formula  space group  case  functional  remark  result
non-crystalline HfO2 carrying 6.7 OH per nm² of surface  -  C atom (bonded to 3 F and C; C-F 1.33 to 1.35 Å, C-C 1.54 Å) of intact adsorbed hexafluoroacetylacetone (enol), coverage 0.84 × 10¹⁴ cm⁻²  r2SCAN ΔSCF on r2SCAN+rVV10 geometries  not checked against measurements; one small patch, and a learned potential made the glass; at best metastable, as a reacted form is lower; a bond of the surface opens  core-level C 1s binding-energy shift (relative to C bonded to 3 F and C in gaseous Hhfac, 1.34, 1.34, 1.34 and 1.52 Å from its heavy neighbours) -1.99 eV; initial-state part of the C 1s shift (relative to C bonded to 3 F and C in gaseous Hhfac, 1.34, 1.34, 1.34 and 1.52 Å from its heavy neighbours) -0.83 eV; final-state (screening) part of the C 1s shift (relative to C bonded to 3 F and C in gaseous Hhfac, 1.34, 1.34, 1.34 and 1.52 Å from its heavy neighbours) -1.16 eV
F solute at the CSL-matched Rh(111)‖Ti(0001) interface  -  Γ = 1/1.00 atoms/nm², 16:13 interface supercell, twisted by 13.9°, Ti lattice strained 1.6% and 1.6%  r2SCAN  not checked against measurements; an idealized interface, with no sites tried inside the Ti; a lower structure may exist; the conductor would break within itself first  free-surface segregation energy from a substitutional site in bulk Rh (negative if bound) (solute on the Rh fracture surface) -3.73 eV
gas-phase dissociative electron attachment e⁻ + Zr(OiPr)3 → Zr(OiPr)2⁻ + OiPr  -  -  r2SCAN-D4//ωB97X-D3(BJ)  not checked against measurements  thermochemical threshold energy at 0 K 4.58 eV
gas-phase reaction In(nBu)Cl2 → InCl2 + nBu  -  -  ωB97M-V//PBE0-D3(BJ)  not checked against measurements  bond dissociation enthalpy at 298 K 254.4 kJ/mol; Gibbs energy of reaction at 298 K and 1 bar 199 kJ/mol; Gibbs energy of reaction at 500 K and 1 bar 159 kJ/mol; Gibbs energy of reaction at 700 K and 1 bar 119 kJ/mol
bare CoSi2(111), ending in a Si-Co-Si trilayer  -  C atom (in C2H5; bonded to 3 H and C; one of 2 alike) of reacted AlEt3 (split into C2H5Al (on Co and Si) and 2 × C2H5 (on Si)), coverage 0.91 per nm²  PBEsol ΔSCF on r2SCAN+rVV10 geometries  its lab check passed, but had no case like this; other products may be lower  core-level C 1s binding energy (from the Fermi level, calibrated to one measured line) 284.20 eV
wurtzite Al0.75Sc0.25N with B on 8.33% of the cation sites  -  (0001) film at 0% biaxial strain, one quasi-random Al32Sc12B4N48 cell, single domain  PBEsol  not checked against measurements  elastic constant C11 284 GPa; elastic constant C12 135 GPa; elastic constant C13 119 GPa; elastic constant C33 220 GPa; elastic constant C44 94 GPa
the reaction chd* → cyclo[CH2CHCHCHCHCH]* + H* on Ru/Si-terminated CsCl-type RuSi(110)  -  chd: 1,3-cyclohexadiene  harmonic transition-state theory on rev-vdW-DF2  this method missed its lab check on barriers  log10 of the forward rate constant in s⁻¹ (200 °C) 5.6; log10 of the forward rate constant in s⁻¹ (300 °C) 7.0; log10 of the forward rate constant in s⁻¹ (400 °C) 7.9; log10 of the backward rate constant in s⁻¹ (300 °C, per site at unit coverages) 7.4; log10 of the reaction probability per collision from the gas (300 °C) 0.0
gas-phase dissociative electron attachment e⁻ + Zr(OMe)2 → Zr(OMe)⁻ + OCH3  -  -  ωB97M-V//ωB97X-D3(BJ)  not checked against measurements; a ground state's spin is unsure; spin-contaminated  thermochemical threshold energy at 0 K 4.51 eV
Cu  Fm-3m  interstitial N paired with Ti substituting for Cu, cell with 108 lattice sites, defect–defect distance 1.83 Å, 4 bridging host atoms, N 5-fold coordinated to Cu  RPBE on rescaled r2SCAN geometries  not checked against measurements  binding energy (positive if they attract) 1.453 eV
fourth transition state in the aqueous cleavage of the Si-N bond of Si(NH2)(OH)2-NH2 (a cluster model of silicon nitride) by F⁻  -  3 further explicit waters, etchant at 1 mol/L, associative path; at this point: Si-N breaks  ωB97M-V/SMD//B3LYP-D4  -  Si-N Wiberg bond order (bond to the leaving group) 0.18; intrinsic atomic orbital charge on the central Si 1.85 e; intrinsic atomic orbital charge on the leaving N -0.81 e
acetic acid adsorbed on Ge(100)-(2×1), with one Cl on each dimer atom  -  coverage 0.78 per nm², intact  r2SCAN+rVV10  -  net Bader charge on the adsorbate 0.00 e; vacuum level shift on adsorption -0.52 eV
Al2O3/Si(001) stack  -  Si dangling bond (backed by three Si) (charge -1; 0.2 Å into the Si from the interface; nearest its centre are Si at 0.0 Å, Si at 2.4 Å and Si at 2.4 Å) in a stack  PBEsol on HSE06 geometries  atoms' shifts narrowly missed their lab check; one small model of the interface  initial-state Si 2p binding-energy shift caused by the defect (one atom 0.0 Å from the defect's centre) -0.95 eV; initial-state Si 2p binding-energy shift caused by the defect (mean over 2 atoms 2.4 Å from the defect's centre, the lower in value of 2 sorts there) -0.46 eV; initial-state Si 2p binding-energy shift caused by the defect (one atom 2.4 Å from the defect's centre, the higher in value of 2 sorts there) -0.42 eV; initial-state O 1s binding-energy shift caused by the defect (one atom 3.3 Å from the defect's centre) -0.43 eV; initial-state Si 2p binding-energy shift caused by the defect (mean over 3 atoms 3.8 Å from the defect's centre) -0.37 eV; initial-state Si 2p binding-energy shift caused by the defect (one atom 3.9 Å from the defect's centre) -0.34 eV
gaseous TeCl(OtBu)  -  -  PBE0-D3(BJ)  -  dipole moment 2.52 D; HOMO energy -6.19 eV; calculated HOMO-LUMO gap 4.13 eV; zero-point energy 332.4 kJ/mol; standard entropy at 298 K 412 J/(mol K); harmonic wavenumber of the strongest infrared band 1201 cm-1
wurtzite-type GaN with magnesium substituted on 12.5% and germanium on 12.5% of the cation sites  -  fully relaxed, single Ga36Mg6Ge6N48 SQS  r2SCAN+rVV10  this method missed its lab check  optical permittivity perpendicular to c 5.33; optical permittivity along c 5.51
gas-phase reaction [InMe]2 → 2 InMe  -  -  CCSD(T)//PBE0-D3(BJ)  -  dissociation enthalpy at 298 K 26.7 kJ/mol
Au  Fm-3m  unsupported (111) film with a thickness of 0.71 nm, made, conduction along [10-1] at 300 K, 3 atomic planes thick  RPBE on rescaled r2SCAN geometries  not checked against measurements  ballistic conductance per width (Fermi level shifted by -0.2 eV) 8.07 G₀/nm; ballistic conductance per width (Fermi level shifted by -0.1 eV) 8.56 G₀/nm; ballistic conductance per width (Fermi level shifted by +0.1 eV) 8.86 G₀/nm; ballistic conductance per width (Fermi level shifted by +0.2 eV) 8.61 G₀/nm
bixbyite In2O3  Ia-3  Si_In-O_i complex, charge -1, on the In site with 6 O at 2.13 to 2.23 Å, atom: O with 1 Si at 1.63 Å and 3 In at 2.15 to 2.37 Å, part of the defect  r2SCAN ΔSCF  such values missed their lab check  core-level O 1s binding-energy shift (relative to the perfect crystal) -0.05 eV; initial-state part of the O 1s shift (relative to the perfect crystal) -0.76 eV; final-state (screening) part of the O 1s shift (relative to the perfect crystal) 0.71 eV
Cl at the 70° (10 -6 -4 1)/(8 -6 -2 -9) asymmetric GB in hcp Ru  -  lowest configuration found in the search, areal density 3.97 solute atoms/nm²  LAK + Landauer transport  the same calculation in r2SCAN missed its lab check on pure metals' clean boundaries; the solute changed the boundary's structure  specific resistance added to the clean boundary's 0.263 fΩ m²; specific resistance 1.03 fΩ m²; mean electron reflection probability (incident from the (10 -6 -4 1) grain) 59.5 %; mean electron reflection probability (incident from the (8 -6 -2 -9) grain) 64.3 %; Landauer conductance per area 0.6021 ×10¹⁵ S/m²
NiSi  Pnma  interstitial Ni  PBEsol + transition-state theory with r2SCAN vibrations  the same calculation in r2SCAN missed its lab check on diffusion in compounds  log10 of the defect's own diffusion coefficient in cm²/s at 300 °C (along b) -18.2
chlorine-terminated Si(001)-2×1 surface  -  reaction Si2H6(g) + Cl* → SiH3* + SiH3Cl(g) (exchange with a surface group; the two bonds swap partners) at a surface Ge atom next to Si, A = 2.36 nm² per surface cell  RPBE//r2SCAN+rVV10  not checked against measurements  adsorption energy before reaction (negative if bound) 0.16 eV; reaction energy (from the separated reactants to the separated products) -0.46 eV; reaction energy (from the separated reactants to the adsorbed products, before desorption) 0.72 eV
wurtzite-type GaN with zinc substituted on 8.33% and zirconium on 8.33% of the cation sites  -  (0001) film, -2% biaxial strain, one Ga40Zn4Zr4N48 SQS  PBEsol  not checked against measurements  electromechanical coupling kt² 1.6 %
testibiopalladite (PdSbTe)  -  r2SCAN-relaxed structure  r2SCAN + Boltzmann transport with a constant mean free path  this method missed its lab check; the mean Hall coefficient's sign depends on the scattering that is assumed; the bands' parts of the mean Hall coefficient nearly cancel, so unequal scattering could change even its sign  ordinary weak-field Hall coefficient at 295 K (negative if electron-like) 0.876 ×10⁻¹⁰ m³/C
threefold-coordinated Si site (two Si neighbors, one O neighbor) with Cl added to its dangling bond near the HfO2/Si(001) boundary  -  bottom interface Si(001)/HfO2, no. 2, 0.6 Å on the Si side  r2SCAN  one site in one model; the site was built around H, so may be tight; a lower structure may be missing; not checked against measurements  passivation reaction energy (negative if exothermic) exchanging atoms with Cl2 molecules (Fermi level at mid-gap of Si) -2.92 eV; passivation reaction energy (negative if exothermic) from HCl, releasing 1/2 H2 (Fermi level at mid-gap of Si) -1.96 eV
bare W(110)  -  reaction [C2H6N]* + HfI4 → I* + [C2H6N]HfI3 at a full inhibitor layer of bis(dimethylamino)dimethylsilane (bound by SiMe2(NMe2)2 → SiC4H12N* + C2H6N*; 1.3 per nm²), 1.48 nm² cell  r2SCAN+rVV10  an unconfirmed saddle  reacting Hf-N distance at the transition state 3.13 Å; reacting Hf-I distance at the transition state 2.84 Å; reacting I-W distance at the transition state 4.43 Å
vacuum-separated Hf0.5Zr0.5O2 (101) slab containing 7 cation layers and constructed from the monoclinic structure (space group P21/c)  -  Hf planes alternating with Zr planes, no capping or adsorbates  r2SCAN+rVV10  the same calculation in HSE06 missed its lab check; the k-mesh can miss a band edge  ionisation energy (from the bulk band edge, mean of both faces) 6.29 eV
180° domain wall parallel to (10-10) in Al0.583In0.417N (wurtzite, P6_3mc)  -  inversion boundary IDB* with zigzag structure, one sample of random alloy disorder on 216 sites  r2SCAN on r2SCAN+rVV10 geometries  not checked against measurements; the path didn't fully converge  mean barrier for the wall to move one step, held flat 523 mJ/m²
gaseous RhO  -  name: rhodium monoxide  ωB97X-D3(BJ)  -  Rh-O distance 1.696 Å
wz-Al0.67Sc0.33N with a cation-site Lu concentration of 16.7%  -  unstressed single-domain crystal, disorder represented by a single Al24Sc16Lu8N48 quasirandom cell  PBEsol  not checked against measurements  piezoelectric constant e33 3.48 C/m²; piezoelectric constant e31 -0.89 C/m²; piezoelectric constant e15 -0.17 C/m²; piezoelectric constant e31,f of a clamped film -4.38 C/m²
wurtzite AlN  -  point defect Ir_Al, most stable configuration of each charge state  r2SCAN  not checked against measurements  relaxation volume (charge +2, Fermi level at the valence band top) 5.0 Å³; relaxation volume (charge +2, Fermi level at the conduction band bottom) 18.5 Å³; slope of the formation energy with tensile biaxial strain in the (001) plane (charge +2, Fermi level at the valence band top) 41 meV/%; slope of the formation energy with tensile strain under uniaxial stress along [100] (charge +2, Fermi level at the valence band top) 15 meV/%
reaction Mo(N(CH3)2)4(g) + 8 SiHCl3(g) → MoSi2(s) + 6 SiCl4(g) + 4 CH3NCH2(g) + 6 H2(g)  -  -  rev-vdW-DF2  this method missed its lab check, putting depositions too far uphill  electronic reaction energy 1.83 eV; reaction free energy with each gas at 1 bar (200 °C) -2.88 eV; reaction free energy with each gas at 1 bar (300 °C) -3.68 eV; reaction free energy with each gas at 1 bar (400 °C) -4.50 eV
clean (0001) facet of Co  -  reaction [C6H5N]H* + MoO2Cl2 → [C6H5N]MoOCl2(OH)* at a full inhibitor layer of aniline (bound by aniline → C6H6N* + ½ H2; 2.0 per nm²), less one molecule per cell,, 1.47 nm² supercell, gas pressure 10 Pa  transition-state theory on optB88-vdW//r2SCAN+rVV10  not checked against measurements; a higher saddle may lie on the way; an upper limit; other bonds change too; with estimated vibrations  log10 of the net rate per site in s⁻¹, ignoring competing reactions (250 °C) 4.2; log10 of the net rate per site in s⁻¹, ignoring competing reactions (400 °C) 4.2; log10 of the net rate per site in s⁻¹, ignoring competing reactions (550 °C) 3.9
nitrogen incorporated in place of oxygen in an amorphous oxide of In, Ga and Zn in the atomic ratio 4:1:1  -  at the oxygen site whose three bonds to indium measured 2.07, 2.10 and 2.23 Å before defect formation  r2SCAN  a learned potential made the glass; not checked against measurements, and a related check on crystals missed; a single hole may be bound too weakly; one site in one model  effective correlation energy U -0.18 eV